Simulation summary

Task: estimate the BLYP result for ZrNbCo4 (F-43m) (remark: doubtful).
Answer: net magnetic moment μ 0.00 Bohr magnetons per atom

Task: estimate the r2SCAN meta-GGA result for a film, in (010) orientation, of Pt5Ni (≈12-Å-thick layer).
Answer: net magnetic moment μ 0.34 Bohr magnetons per atom